Simulation summary

CuPt4 in I4/m, No. 87 (biaxial ε_∥ = -0.8%, (001) plane) was studied in hybrid DFT (HSE06) (remark: without LO-TO splitting), where its highest Γ-point phonon frequency equals 189 cm-1. Within hybrid DFT (HSE06), YLu3O8 in Cm is found to have a theoretical VBM–CBM gap of 5.83 eV. Within LDA+U, Rb3VO4 in I-42m, No. 121 (lattice parameters set to K3VO4 values) is found to have a frequency of the lowest Γ-point optical mode (negative values denote imaginary frequencies) of -68.05 cm-1, an average electronic part of the relative permittivity of 3.023, a long-wavelength refractive index n_∞ averaged over polarisation directions of 1.739 and a double refraction (n_e − n_o) of 0.001. Within hybrid DFT (HSE06), AgCuTl2S4 in I-42m, No. 121 (biaxial ε_∥ = +1.2%, (001) plane) is found to have an average volume per atom of 24.1 Å³/atom. CuIn2PSe2 in I-4m2, No. 119 (at a pressure of 8 GPa) was studied in DFT-PBEsol (remark: without LO-TO splitting), where its highest Γ-point phonon frequency equals 353 cm-1. RhAg5 in P4/mmm was studied in DFT-PBEsol, where its bulk elastic modulus equals 137 GPa. Within r2SCAN+rVV10, SrNiGeZn2 in Cmcm, No. 63 is found to have an average volume per atom of 18.5 Å³/atom. Within DFT-PBEsol, delafossite YCuO2 in R-3m, No. 166 is found to have an isotropic shear modulus μ (Hill approximation) of 35.09 GPa, an E_VRH of 96.42 GPa, a C11 of 189.2 GPa, a C12 of 68.43 GPa, a C13 of 94.68 GPa and a C33 of 288.4 GPa.